Simulation summary

BaW deposited on alumina by r2SCAN (remark: a learned potential made the glass; this method failed a lab check: effective work function on HfO₂) -> effective workfunction Φ_eff 3.33 eV
lithium hydride (100) [Fm-3m] with a sodium chloride (100) [Fm-3m] overlayer, lattice match 2 by r²SCAN+rVV10 -> work of separation 0.239 J/m², smallest cross-interface atomic separation 2.45 Å, interface dipole Δ 0.104 eV
δ-TaN in Fm-3m, (311) surface by r2SCAN (remark: perhaps lowered by a distortion) -> E_surf 1.20 J/m²
Ti2AlC(0001) [P63/mmc] with a PtCoO2(01-12) [R-3m] overlayer, lattice match 2 by r²SCAN+rVV10 -> work of separation 5.13 J/m², smallest cross-interface atomic separation 1.90 Å, CPD 0.194 eV